Calculated properties

## AlGaLaZn2, (100) surface slab, about 10 Å thick ({100} on the underlying tetragonal axes), with In for the outermost Al
DFT (PBEsol) results
remark: doubtful
density of states within about 0.2 eV of the Fermi level: 0.591 states/eV per atom

## Hf8Sn (I4/mmm), (100) surface, 14.2 Å film
vdW-DF-C09 results
density of states within about 0.2 eV of the Fermi level: 1.101 states/eV per atom